compound & system & theory & remark & work function [eV] \\
\hline
Ge2SSe3 & sheet & DFT (LDA) & doubtful & 6.0 \\
ReMoTe4 & sheet & DFT-PBEsol & - & 4.4 \\
MoReS4 & sheet, +4.5% biaxial strain in its plane & DFT-r2SCAN & - & 4.7 \\
Mo1 S2 Se2 Ta1 & 2D sheet, +4% uniaxial strain along the shortest lattice vector & DFT-PBEsol & doubtful & 5.9 \\
S2 Ta1 & 2D sheet & rev-vdW-DF2 & - & 5.2 \\
TiSnTeS3 & sheet, on the lattice of ZrSnTeS3 & DFT (LDA) & doubtful & 6.1 \\
S3 Se1 Sn1 W1 & 2D sheet, lattice fixed to that of WReSeS$_{3}$ & DFT (LDA) & - & 5.6 \\
Ge12 Mg1 & 2D sheet & DFT-r2SCAN & - & 4.5 \\
Re2 S2 Se1 Te1 & 2D sheet, lattice fixed to that of W$_{2}$S$_{2}$SeTe & DFT (LDA) & doubtful & 4.7 \\
SnGeBi4Se8 & sheet, +4% biaxial strain in its plane & mTASK & doubtful & 5.9 \\
Mo1 Te2 & 2D sheet, in-plane strain: +3.2%, biaxial & mBEEF & - & 5.1 \\
WTiSeS3 & sheet & DFT (LDA) & doubtful & 6.0 \\